Calculated properties

Compound & Space group & Functional & HSE06 frequency of the most intense IR mode [cm⁻¹] & HSE06 I$_{IR}$ of the most intense line [km/mol per formula unit] & Total IR intensity per unit volume (HSE06) [km/mol per Å³] & HSE06 IR intensity ratio I$_{max}$/ΣI [%] & Highest Γ-point phonon frequency without LO–TO splitting (HSE06) [cm⁻¹] \\
\hline
LaSc2IrTe6 & Cmc21 & HSE06 & 200 & 1140 & 9.82 & 35 & 238 \\